Simulation summary

PET-OMAD-S (machine-learned potential) gives an Ag$_2$Zr(100) slab (space group I4/mmm) (8.8 Å slab) a surface energy σ of 1.77 J m⁻².
PBEsol predicts that CaSrPI (space group R3m) has a bulk modulus B$_0$ of 34 GPa.